Computed values

| compound | space group | theory | cell volume per atom [Å³ per atom] |
|---|---|---|---|
| Ba<sub>3</sub>SrMg<sub>8</sub> | P3m1, no. 156 | DFT (r2SCAN) | 33.3 |
| LaNi4Zn | Cmmm | DFT (r2SCAN) | 14.5 |
| Mg<sub>2</sub>Pd<sub>5</sub>Pt | Pbam, no. 55 | DFT (r2SCAN) | 15.2 |
| Cs2VBr5Cl | Fmm2 | r2SCAN+U+rVV10 | 32.3 |
| RbY<sub>5</sub>Po<sub>8</sub> | C2/m, no. 12 | r2SCAN+rVV10 | 38.6 |
| BaIrSb<sub>2</sub> | Cmcm, no. 63 | r2SCAN+rVV10 | 27.0 |
| Pt7InAs2 | I4/mmm | DFT (r2SCAN) | 16.7 |
| FrWCl<sub>6</sub> | C2/c, no. 15 | r2SCAN+U+rVV10 | 28.7 |
| Na<sub>2</sub>BeTe<sub>2</sub> | Ibam, no. 72 | r2SCAN+rVV10 | 26.0 |
| Sr<sub>2</sub>PdGe<sub>2</sub> | C2/m, no. 12 | DFT (r2SCAN) | 25.9 |
| Ag<sub>2</sub>Au<sub>3</sub> | P4/m, no. 83 | DFT (r2SCAN) | 17.4 |
| CaLaPd4In2 | P-6m2 | DFT (r2SCAN) | 21.4 |
| K<sub>5</sub>HCl<sub>4</sub> | Immm, no. 71 | r2SCAN+rVV10 | 29.1 |
| CaRh6Zn5 | Immm | DFT (r2SCAN) | 14.2 |
| BaAgAlF<sub>6</sub> | P312, no. 149 | DFT (r2SCAN) | 16.2 |
| Fr2TiAs2 | Ibam | r2SCAN+rVV10 | 38.1 |